DFT results

According to r2SCAN+rVV10, one Ne atom in normal-density amorphous SiO2 generated by bond switching (at one cell's bottleneck, centred 2.52 Å from the nearest atom of the undisturbed glass, closest contact Ne to O 2.59 Å) (remark: the glass is a bond-switching model) has a length of the hop over the barrier of 2.5 Å, a largest net move of an atom of the glass in the hop over the barrier of 0.1 Å, a barrier of that single hop from its shallower side (at coarser settings) of 0.03 eV and a barrier of that single hop from its deeper side (at coarser settings) of 0.08 eV.